DFT results

Calculations on the reactant complex of the gas-phase ligand exchange Mo(CH2CHCH2)Cp(CO)2 + AlH3 → MoH(CH2CHCH2)(CO)2 + AlH2Cp (singlet) with ωB97X-D3(BJ) yield a d(Al–C) for the bond formed by the reaction of 4.00 Å and a MBO(Al–C) for the bond formed during the reaction of 0.00. Calculations on gaseous BClI (name: chloroiodoboron) with r²SCAN-D4//ωB97X-D3(BJ) (remark: not checked against measurements) yield an IP_vert of 8.34 eV, a vertical EA of 0.61 eV, an AEA of 1.45 eV and a negative-ion vertical detachment energy of 2.28 eV.